pristine Cu(111) compared to a-HfO2 with a surface OH density of 6.7 per nm², initial uptake of HfCl4 after the inhibitor 2,2,6,6-tetramethyl-3,5-heptanedione (enol) (100 Pa; a layer with a one-molecule gap in each cell wherever it stays), gas-phase precursor at a pressure of 10 Pa by transition-state theory on r2SCAN+rVV10 (no better than guessing on published processes) (remark: this method missed its lab check on sticking probabilities; first steps on ideal surfaces, not a film's selectivity; one patch of a glass that a learned potential made; this approach missed its lab check on selectivity; uptake on Cu(111) is rough) → log10 of the uptake rate on Cu(111) over that on HfO2 (150 °C) 0.0